First-principles data

According to DD-r2SCAN, the v_O-H_i complex in monoclinic hafnium dioxide (3-fold Hf-coordinated O site, mean distance 2.08 Å, total magnetic moment 1 μB for q = +2 and 0 μB for q = +1, metastable configuration for q = +2) (remark: one charge is never the lowest (negative U); the pair isn't bound at some charges) has a mass-weighted displacement ΔQ between charge states +2 and +1 of 3.38 amu^½ Å and a max. atomic displacement, +2/+1 of 0.15 Å.
At the HSE06 level, near-interface N_O in an a-Al2O3/a-InGaZnO4 stack (6.5 Å from interface 1 on the amorphous InGaZnO4 side) (remark: one site in one model; shallow levels aren't counted; includes a wider rearrangement of the stack; a more oxidized form may be more stable; its depth differs with its charge) shows an equilibrium charge state for EF = E_VBM of a-InGaZnO4 of 5 e.
According to RPBE//rev-vdW-DF2, the reaction CoCp(CO)2* → Co(CO)2* + (Cp)* on Si-terminated CoSi2(111) precovered with 6.1 I per nm² (slab cell with a surface area of 1.49 nm²) (remark: the layer rearranges into a higher form than its reference, and a lower one may exist; the search may have missed a lower arrangement of the layer; a lower path may have been missed; only an estimate, as no saddle converged; DFT didn't follow the whole path; the reactant is unbound in this method, so this means little) has a forward activation barrier from the adsorbed reactant of 3.61 eV.
At the r²SCAN level, a Zn atom (bonded to 4 O; 3.82 Å from the defect) at interstitial H (charge -1; as H on metal; nearest metals Zn at 1.7 Å, Zn at 1.7 Å, Zn at 2.6 Å, Zn at 2.7 Å and Zn at 3.0 Å) in amorphous In-Ga-Zn oxide (In:Ga:Zn = 2:1:3) (remark: such values missed their lab check; a learned potential made the glass; usually not the lowest form at this charge; includes a lasting rearrangement of the glass) shows a ⁶⁷Zn NMR quadrupolar coupling parameter C_Q of -16.5 MHz and an asymmetry parameter η of the electric field gradient tensor of 0.39.